{"formula": "In₂Ga₂N₃As", "sg": "Pm, monoclinic", "xc": "r2SCAN+D3(BJ)", "density of states within about 0.2 eV of the Fermi level [states/eV per atom]": 0.101}
{"formula": "Sc₄PdNi₃", "sg": "R-3m, rhombohedral", "case": "-3% biaxial strain in the (0001) plane, other dimensions held", "xc": "SOGGA", "density of states within about 0.2 eV of the Fermi level [states/eV per atom]": 0.646, "energy relative to the unstrained cell [meV/atom]": 27.30, "mean in-plane stress, positive in tension [GPa]": -9.731}